Simulation summary

CH$_{3}$CH$_{2}$C adsorbed on the Ir (100) facet | rev-vdW-DF2 | shortest C–Ir bond length between adsorbate and surface: 2.17 angstrom | longest intra-adsorbate C-C bond length: 1.53 angstrom | adsorbate C–H bond length: 1.10 angstrom